First-principles data

HSE06+rVV10 on r²SCAN+rVV10 geometries run on one Zr atom on free-standing monolayer 1H-MoTe2 with one Mo vacancy, where it lands, in a periodic sheet of 62 atoms finished: HOMO energy relative to the vacuum level on the atom's side = -4.50 eV, absolute LUMO level on the vacuum scale, atom side = -3.84 eV